- bare (0001)-oriented ruthenium surface, surface Ru atom (bonded to 9 Ru, and to O of the adsorbate; 0.1 Å above the adsorbate-free surface's top heavy atom) beside intact adsorbed N2O, coverage 0.99 per nm²: PBEsol ΔSCF on r²SCAN+rVV10 geometries (remark: at best metastable, as a reacted form is lower) binding energy of the Ru 3d5/2 photoemission line (zero at the Fermi level, calibrated using one measured line) 279.87 eV, XPS chemical shift of Ru 3d5/2 from the substrate component -0.13 eV